DFT results

According to DFT-PBE, the (10-10) facet of NiAs-type TiS (5.6 Å film) has a surface energy per unit area of 0.9 J/m².

At the DFT-PBEsol level, the (001) surface of diamond cubic Si (space group Fd-3m) (4.1 Å film, hydrogen-capped) shows a surface formation energy with respect to the bulk and H2 molecules of 0.483 J/m².

At the revPBE level, a neutral H interstitial in AsFe2SbO6 (space group R3m) (30-atom cell) (remark: doubtful) shows a net spin magnetization integrated over the cell of 0.146 Bohr magnetons and a maximum local spin moment of 3.711 Bohr magnetons.

As measured, the (110) surface of InP (F-43m) has an electron affinity of 4.38 eV (single crystal, (110) face, photoelectric threshold minus gap). According to HSE06@PBE, the (110) facet of zinc blende InP (space group F-43m) (4.2 Å film) has a conduction band minimum below the vacuum level of 3.4 eV.

At the revPBE+D3 level, AlGaCO (space group Pm) shows a theoretical energy gap of 0.0 eV.

According to revPBE, the (010) surface of HfVO4 (space group Cmmm) (10.0 Å film) (remark: doubtful) has an electron spin polarization in an energy window around E_F of 100 %.

According to HSE06@PBE, the (010) facet of HfSnO4 (space group P2_1/m) (3.5 Å film) has a theoretical energy gap of 4.5 eV.

According to DFT-PBEsol, Cs3Rb5O4 (space group Cm) has a ΔH_f of -1.0 eV per atom.